Computed values

formula	theory	first-electron thermal trap depth below the CBM [eV]	U_eff [eV]	BE [eV]
threefold vacancy beside Nb and Sr in HfO2 at Δμ(O) = −4 eV	VASP (PBEsol, Makov-Payne)	1.54	0.478	1.98